Simulation summary

formula; system; method; remark; initial-state O 1s core-level binding energy shift relative to the O average in the defect-free film [eV]; O 1s binding energy shift without final-state effects, relative to the same atom in the absence of the defect [eV]
amorphous mixed oxide of indium, gallium and zinc in the atomic proportions 10:1:1; "O atom (bonded to 3 In; 2.67 Å from the defect) at an O vacancy with one H 2.1 Å away (charge -1; as H on metal; the missing O was bonded to 3 In and 1 Zn; the metals nearest to the vacant site are In at 1.6 Å, In at 1.8 Å, Zn at 2.4 Å, In at 2.8 Å and In at 3.5 Å)"; r2SCAN; "not checked against measurements; a learned potential made the glass; it may ionize in a larger cell; metals trap two of the electrons, and in HSE06 such forms are almost never as stable as charge +1; without the cell's charged background, about 0.2 eV higher per unit of positive charge; with the core hole its sign may differ"; 0.04; 0.03
amorphous In-Ga oxide (In:Ga = 2:1); "O atom (bonded to 2 In and 2 Ga; 3.54 Å from the defect) at two interstitial H from a split H2 (charge 0; as one H on metal and a hydroxyl; the metals nearest to either H are In at 1.8 Å, Ga at 2.6 Å, In at 2.7 Å, In at 2.7 Å and In at 2.8 Å)"; r2SCAN; "not checked against measurements; a learned potential made the glass; with the core hole its sign may differ"; 0.25; -0.03
amorphous In-Zn mixed oxide with a molar In-to-Zn ratio of 5:1; "O atom (neighbours Zn at 1.86 Å (which has 4 O), Zn at 2.01 Å (5 O), In at 2.12 Å (5 O), In at 2.27 Å (5 O); 2.72 Å from the defect) at an O vacancy (charge 0; the missing O was bonded to 2 In and 2 Zn; nearest metals In at 1.6 Å, Zn at 1.9 Å, In at 2.2 Å, Zn at 2.7 Å and In at 3.8 Å)"; r2SCAN; "not checked against measurements; a learned potential made the glass; it may ionize in a larger cell; with the core hole its sign may differ"; 0.41; 0.42
amorphous mixed oxide of indium, gallium and zinc in the atomic proportions 5:1:6; "O atom (neighbours Zn at 1.87 Å (which has 4 O), In at 2.04 Å (5 O), In at 2.16 Å (6 O); 2.88 Å from the defect) at an O vacancy holding one H (charge -1; as H on metal; the missing O was bonded to 3 In and 1 Ga; nearest metals In at 2.2 Å, In at 2.6 Å, Ga at 2.7 Å, In at 2.8 Å and In at 3.3 Å)"; r2SCAN; "not checked against measurements; a learned potential made the glass; it may ionize in a larger cell; metals trap two of the electrons, and in HSE06 such forms are almost never as stable as charge +1; without the cell's charged background, about 0.2 eV higher per unit of positive charge; with the core hole its sign may differ"; -1.15; -1.32
amorphous mixed oxide of indium, gallium and zinc in the atomic proportions 2:3:1; "O atom (bonded to 2 In and 2 Ga; 3.38 Å from the defect) at interstitial H (charge +1; as a hydroxyl; nearest metals Ga at 2.4 Å, Ga at 2.5 Å, Ga at 2.9 Å, Ga at 2.9 Å and In at 3.4 Å)"; r2SCAN; "not checked against measurements; a learned potential made the glass; without the cell's charged background, about 0.2 eV higher per unit of positive charge; with the core hole its sign may differ"; 0.59; 0.29
amorphous In-Ga oxide (In:Ga = 1:1); "O atom (bonded to 3 In and 1 Ga; to 2 In and 1 Ga without the defect; 3.38 Å from the defect) at an O vacancy with one H 3.2 Å away (charge -1; as H on metal; the missing O was bonded to 1 In and 2 Ga; the metals nearest to the vacant site are In at 1.7 Å, Ga at 1.7 Å, Ga at 2.2 Å, Ga at 2.6 Å and Ga at 3.5 Å)"; r2SCAN; "not checked against measurements; a learned potential made the glass; metals trap two of the electrons, and in HSE06 such forms are almost never as stable as charge +1; includes a lasting rearrangement of the glass; without the cell's charged background, about 0.2 eV higher per unit of positive charge; with the core hole its sign may differ"; -0.61; -0.55
amorphous Ga2O3; "O atom (bonded to 3 Ga; 2.84 Å from the defect) at interstitial H (charge -1; as H on metal; nearest metals Ga at 1.5 Å, Ga at 2.6 Å, Ga at 3.4 Å, Ga at 3.4 Å and Ga at 3.5 Å)"; r2SCAN; "not checked against measurements; a learned potential made the glass; usually not the lowest form at this charge; without the cell's charged background, about 0.2 eV higher per unit of positive charge; with the core hole its sign may differ"; -0.72; -0.33
amorphous Ga-Zn mixed oxide with a molar Ga-to-Zn ratio of 2:1; "O atom (of a hydroxyl; neighbours Zn at 1.89 Å (which has 4 O), Zn at 1.89 Å (4 O); H at 0.992 Å; 0.99 Å from the defect) at interstitial H (charge +1; as a hydroxyl; nearest metals Zn at 2.3 Å, Ga at 2.4 Å, Zn at 2.5 Å, Ga at 2.7 Å and Ga at 3.2 Å)"; r2SCAN; "not checked against measurements; a learned potential made the glass; includes a lasting rearrangement of the glass; without the cell's charged background, about 0.2 eV higher per unit of positive charge; with the core hole its sign may differ"; 0.14; -0.23
amorphous In-Ga-Zn oxide (In:Ga:Zn = 2:1:2); "O atom (bonded to 2 In and 2 Zn; 3.80 Å from the defect) at an O vacancy (charge 0; the missing O was bonded to 1 Ga and 3 Zn; nearest metals Zn at 1.2 Å, Ga at 1.9 Å, Zn at 2.3 Å, Zn at 2.6 Å and Zn at 3.6 Å)"; r2SCAN; "not checked against measurements; a learned potential made the glass; with the core hole its sign may differ"; -0.17; 0.21
amorphous In-Zn mixed oxide with a molar In-to-Zn ratio of 1:5; "O atom (bonded to 4 Zn; 3.76 Å from the defect) at interstitial H (charge +1; as a hydroxyl; nearest metals Zn at 2.3 Å, Zn at 2.4 Å, Zn at 2.6 Å, Zn at 2.7 Å and Zn at 2.8 Å)"; r2SCAN; "not checked against measurements; a learned potential made the glass; includes a lasting rearrangement of the glass; without the cell's charged background, about 0.2 eV higher per unit of positive charge; with the core hole its sign may differ"; 0.03; 0.06
amorphous mixed oxide of indium, gallium and zinc in the atomic proportions 1:4:1; "O atom (bonded to 3 Ga; 3.60 Å from the defect) at interstitial H (charge -1; as H on metal; nearest metals Ga at 1.7 Å, Ga at 1.8 Å, Ga at 2.7 Å, Ga at 2.9 Å and Zn at 3.2 Å)"; r2SCAN; "not checked against measurements; a learned potential made the glass; usually not the lowest form at this charge; without the cell's charged background, about 0.2 eV higher per unit of positive charge; with the core hole its sign may differ"; -0.16; -0.34
amorphous mixed oxide of indium, gallium and zinc in the atomic proportions 1:3:6; "O atom (bonded to 1 Ga and 3 Zn; 3.04 Å from the defect) at an O vacancy holding two H (charge 0; as two H on metals; the missing O was bonded to 4 Zn; nearest metals Zn at 1.8 Å, Zn at 2.1 Å, Zn at 2.4 Å, Zn at 2.8 Å and Ga at 3.4 Å)"; r2SCAN; "not checked against measurements; a learned potential made the glass; with the core hole its sign may differ"; -0.31; 0.13